Simulation summary

Calculations on an In atom (bonded to 5 O and 1 H; to 5 O without the defect; 1.91 Å from the defect) at an O vacancy holding one H (charge -1; as H on metal; the missing O was bonded to 2 In and 2 Zn; nearest metals Zn at 1.9 Å, In at 2.0 Å, In at 2.5 Å, Zn at 2.8 Å and In at 3.5 Å) in amorphous InGaZnO4 (cooled at 270 K/ps) with DFT (r2SCAN) (remark: not checked against measurements; a learned potential made the glass; metals trap two of the electrons, and in HSE06 such forms are almost never as stable as charge +1; includes a lasting rearrangement of the glass; without the cell's charged background, about 0.2 eV higher per unit of positive charge; with the core hole its sign may differ) yield an initial-state In 1s binding-energy shift (relative to its element's mean in the defect-free film) of 0.41 eV and an initial-state In 1s binding-energy shift (relative to the same atom without the defect) of 0.38 eV.

With r2SCAN+rVV10, we obtain for the reaction Si-O + HF → Si-F + H-O of one molecule with one Si-O bond in densified vitreous SiO2 (one typical bond, r = 1.62 Å, θ(Si–O–Si) = 139°, nearest neighbors of attacked Si: 4 O, of leaving O: 2 Si) (remark: this method missed its lab check on reaction energies; the glass is a bond-switching model; the attacked bond doesn't fully break) a free energy of reaction (each gas at 1 bar, 25 °C) of 1.10 eV, a free energy of reaction (each gas at 1 bar, 400 °C) of 1.70 eV and a free energy of reaction (each gas at 1 bar, 900 °C) of 2.48 eV.

Calculations on a single bromine atom substituted into the ruthenium lattice 4.4 Å beneath the (10-11) face with RPBE on rescaled rev-vdW-DF2 geometries (remark: the same calculation in rev-vdW-DF2 missed its lab check on pure metals) yield a substitution energy (Br taken from gaseous HBr minus ½ H2, Ru returned to solid Ru) of 4.74 eV.

With r2SCAN+rVV10, we obtain for the etch step (*Si)SiHF2 + H2O(g) → *SiH + SiHF2(OH)(g) (H2O breaking the last Si-Si back bond) on H/Si(111) at a coverage of one H on every top-layer Si atom (simulation box with 1.15 nm² in-plane area) (remark: this method missed its lab check on barriers) an activation barrier (from the adsorbed state) of 1.23 eV, a transition-state energy (relative to the separated reactants) of 1.00 eV, a reverse barrier (from the adsorbed products) of 2.18 eV and an overall barrier (largest rise from any state to a later one, desorption included) of 1.23 eV.

With r2SCAN ΔSCF on r2SCAN+rVV10 geometries, we obtain for a C atom (bonded to 2 F and 2 C; one of 4 alike) of intact adsorbed octafluorocyclobutane on bare monoclinic HfO2(-111) (coverage 0.76 per nm²) (remark: not checked against measurements) a core-level C 1s binding-energy shift (relative to C bonded to 2 F and 2 C in gaseous C4F8) of -0.33 eV, an initial-state part of the C 1s shift (relative to C bonded to 2 F and 2 C in gaseous C4F8) of 0.58 eV and a final-state (screening) part of the C 1s shift (relative to C bonded to 2 F and 2 C in gaseous C4F8) of -0.91 eV.

With optB88-vdW//rev-vdW-DF2, we obtain for the conversion of adsorbed MoO2(CH3)I and adsorbed hydrogen into adsorbed MoO2I and adsorbed CH4 on Mo(110) (remark: this method puts whole depositions too far uphill; a bond is so stretched that an adsorbate may be little more than its pieces) a reaction energy (each species adsorbed separately) of 0.10 eV.

Calculations on gaseous Ir(hfac) (name: (hexafluoroacetylacetonato)iridium) with ωB97X-D3(BJ) yield a Ir-O distance (center to ligand) of 1.909 Å and a O-Ir-O angle of 101 degrees.

With ωB97M-V//ωB97X-D3(BJ), we obtain for HfCl2(NH2)(g) dissociating to HfCl2(g) and NH2(g) (remark: not checked against measurements) a bond dissociation energy at 0 K of 4.42 eV.